First-principles data

r2SCAN+rVV10 gives the P_Cr defect in CrO3 (chromium(VI) oxide) in Ama2 a room-temperature linewidth of the acceptor emission band of 0.59 eV.
the study of a defect (r2SCAN, along one configuration coordinate) predicts that the Ca_Y defect in RhY14Na2O14I14Br5 in P-1 has a room-temperature linewidth of the acceptor emission band of 0.30 eV and a Huang-Rhys factor of the defect of 12.6.